{"compound": "CaPdH2", "space_group": "P4/mmm", "method": "r2SCAN", "r2SCAN resistivity of a square wire of width 8 nm at 300 K [μΩ·cm]": 11.0}